DFT results

α-quartz silica [P3221], B on the Si site (B_Si), charge +1, spin 1, about C2 symmetry, nucleus: O with 1 B at 1.47 Å and 1 Si at 1.69 Å, with the most spin, mean of 2 alike by HSE06 hybrid DFT (remark: a lower, rearranged state exists; HSE06, which gave the structure, may spread the hole too far) => ¹⁷O A-tensor eigenvalue of smallest magnitude 24.4 MHz, principal component of A(¹⁷O) with the second-largest magnitude 25.4 MHz, ¹⁷O HFC principal value A_ii (greatest in magnitude) -113 MHz, core-polarization contribution to the ¹⁷O isotropic hyperfine coupling constant 39.1 MHz